{"compound": "SiO2 α-quartz (0001) with 9.7 geminal Si–OH per nm², following replacement of 6.3 OH per nm² with F", "system": "one impact of a neutral 50 eV Ar atom, normal incidence, impact line 0.42 Å from a top F atom and 1.70 Å from a H atom 0.1 Å below the top, slab at 0 K", "method": "DFT (r2SCAN)", "remark": "not checked against measurements; a longer run might end differently; one trajectory, not a mean", "net impact-induced energy change after slab relaxation, counting departed species at rest and taking the unimpacted slab plus free projectile as zero [eV]": 0.28}